We ran r2SCAN+rVV10 on the reaction Al(CH3)3(g) → Al(CH3)2* + CH3* (dissociative adsorption; Al(CH3)2 goes to the P atom and CH3 to the Ga atom) at two bonded surface atoms (bare Ga and bare P) on clean (110) GaP (1.25 nm² cell) and found that its zero-point energy correction to the activation barrier from the adsorbed state is 0.02 eV, its vibrational zero-point contribution to the saddle-point energy relative to the reactants at infinite separation is 0.06 eV, its zero-point correction to the adsorption energy of the unreacted molecule is 0.05 eV and its zero-point correction to the reaction energy (from the separated reactants to the product) is 0.06 eV.
When the reaction Ga(CH3)2* → GaCH3* + CH3* (decomposition of an adsorbed fragment; the group's CH3 moves to a surface Ga atom that is three or more bonds from its site, and its Ga atom bonds to a surface N atom that is two bonds from its site) at two bonded surface atoms (Ga-H and N-Ga(CH3)2) on otherwise uncovered (10-10) surface of GaN (1.32 nm² cell) is calculated with r2SCAN+rVV10, the ZPE correction to the barrier is -0.03 eV and the ΔZPE of reaction is 0.00 eV.
We ran r2SCAN+rVV10 on the etch step *HfCl2 + *O + HF(g) + HF(g) → *HfCl2-F + *O-H + HF(g) (HF splitting its H-F bond over HfCl2 and O, with a second HF as the proton's relay) on chlorinated monoclinic HfO2(-111), with 2.3 terminal Cl and 6.9 bridging Cl per nm² (at a site where one Hf atom starts bonded to O at 1.98, O at 2.03, O at 2.06, O at 2.17, O at 2.31, Cl at 2.42, Cl at 2.73 Å, 1.31 nm² cell) (remark: includes the strain of a crowded layer) and found that its zero-point correction to the activation barrier from the adsorbed state is -0.10 eV, its difference in zero-point vibrational energy between the transition state and the separated reactants is 0.04 eV, its ZPE correction to ΔE_coads of both molecules before reaction is 0.14 eV and its ZPE correction to the reaction energy (separated reactants → separated products) is 0.12 eV.
We ran r2SCAN+rVV10 on the reaction Si-H* + Ir(acac)3 → Si-Ir(acac)2* + Hacac (ligand exchange on a hydrogen-ended surface) on Si(100)-(2×1):H, one H per surface dimer atom (1.18 nm² cell) (remark: crowded by its periodic images) and found that its zero-point energy correction to the activation energy from the adsorbed state is -0.05 eV.